First-principles data

crystal; symmetry; case; theory; result
AcSb; Fm-3m, cubic; -; r²SCAN+rVV10; surface energy of the lowest termination of (111) 1.353 J/m²
NaCl-type VH; -; face: (1 1 1); r2SCAN; "surface energy of the lowest termination of (111) 0.90 J/m²; work function of the lowest termination of (111) 4.72 eV"